DFT results

We ran GGA-PBEsol on VW₃Rh₈ in C2/m, monoclinic (remark: doubtful: it relaxed to a cell whose proportions differ from the given one's by over 8%) and found that its mean atomic volume is 14 Å³ per atom.
We ran rVV10 on Pd₂Te₂SeS in P3m1, trigonal and found that its ΔH_f is -0.3 eV/atom.
When FeSi₂ in P4/mmm, tetragonal is calculated with optB86b-vdW (remark: doubtful: it includes the strain energy of another functional's geometry), the ΔH_f is -0.4 eV/atom. In experiments on it, the formation enthalpy is -77.8 kJ/mol, or -0.269 eV/atom (tetragonal).
We ran r²SCAN on Na substituting for Pt in half-Heusler TiPtGe in F-43m (1 in 8) and found that its lattice parameter a is 5.979 Å, its ⟨d_NN⟩ (dopant site, 8-fold coordination) is 2.632 Å and its volumetric strain based on volume per atom is 1.518 %.
We ran HSE on W substituting for Ti in TiCuAl2 in Cm (1 in 9) and found that its DOS within ~0.4 eV of E_F is 0.478 states/eV per atom.
When a Bi atom occupying a Sn lattice site (BiSn) (site 1 of 3) in Sn₃Si₅ in Pm, monoclinic (1 out of 12) is calculated with r²SCAN (remark: doubtful: it includes the strain energy of another functional's geometry), the substitution energy is 1.2 eV.
When V3FePt12 in P4/mmm is calculated with MACE-MPA-0 (machine-learned potential), the Hill-averaged shear modulus G_H is 110.8 GPa, the VRH-averaged elastic modulus E is 290.0 GPa, the elastic modulus C11 is 365.3 GPa, the elastic modulus C12 is 196.9 GPa, the elastic modulus C13 is 197.0 GPa and the elastic modulus C33 is 365.0 GPa.
We ran MACE-MPA-0 (machine-learned potential) on a Co atom occupying a Cu lattice site (CoCu) in CuInSiTe₄ in I4̄, tetragonal (1 out of 5) and found that its substitution energy is 0.8 eV.
When UGeTe in I4/mmm, tetragonal is calculated with HSE, the magnetic moment is 0.7 μ_B/atom.
We ran r²SCAN on S substituting for F in matlockite-type BaFI in P4/nmm (1 in 8) and found that its total magnetic moment per cell is 0.998 μB and its largest local magnetic moment (spin contribution) is 0.388 μB.
We ran SevenNet-0 (machine-learned potential) on a neutral Sc-on-Al antisite (ScAl) in LaScAl₂ in Fm3̄m, cubic (32 atoms per supercell, pure elements as reference) and found that its defect formation enthalpy ΔH_f is 0.8 eV.
We ran r2SCAN+D3(BJ) on Mo2S3Se in P-6m2 and found that its lattice parameter a is 3.200 Å and its lattice constant c is 25.02 Å.
When a Co atom occupying a Pd lattice site (CoPd) (next to 8 Pd and 4 Ti) in ScTiPd₆ in P4/mmm, tetragonal (1 out of 24) is calculated with GGA-PBEsol (remark: doubtful), the substitution energy is 0.9 eV.
We ran SOGGA on a neutral missing Au atom (VAu) in Pt₉AuCu₂ in P4/mmm, tetragonal (48 atoms per supercell, pure elements as reference) (remark: doubtful: it includes the strain energy of another functional's geometry) and found that its defect formation enthalpy ΔH_f is 1.5 eV.
We ran AM05 on PtCu₃(111) surface in Pm3̄m, cubic (8.5 Å thick film) and found that its surface energy is 2.0 J/m².
We ran GGA-PBEsol on Pt₃Ni₄(010) surface in Immm, orthorhombic (7.1 Å thick film) and found that its DOS within ~0.2 eV of E_F is 1.652 states/eV per atom, its near-E_F spin polarization is -55.16 % and its largest local magnetic moment (spin contribution) is 0.796 μB.